crystal; system; theory; remark; initial-state Ga 1s core-level binding energy shift relative to the Ga average in the defect-free film [eV]; ΔEB(Ga 1s, initial state) with respect to the same site in the defect-free cell [eV]
a-InGaZnO (In:Ga:Zn = 1:3:6); "Ga atom (bonded to 4 O; 3.60 Å from the defect) at an O vacancy (charge 0; the missing O was bonded to 1 Ga and 3 Zn; nearest metals Zn at 1.7 Å, Zn at 1.7 Å, Zn at 1.9 Å, Ga at 2.1 Å and Ga at 3.3 Å)"; r²SCAN; "not checked against measurements; a learned potential made the glass; with the core hole its sign may differ"; -0.25; 0.05
a-Ga-Zn-O (cation ratio Ga:Zn = 5:1); "Ga atom (bonded to 5 O; 3.39 Å from the defect) at an O vacancy with one H 2.1 Å away (charge -1; as H on metal; the missing O was bonded to 3 Ga; the metals nearest to the vacant site are Ga at 1.5 Å, Ga at 1.6 Å, Ga at 2.1 Å, Ga at 3.2 Å and Zn at 3.3 Å)"; r²SCAN; "not checked against measurements; a learned potential made the glass; metals trap two of the electrons; without the cell's charged background, about 0.2 eV higher per unit of positive charge; with the core hole its sign may differ"; -0.20; -0.07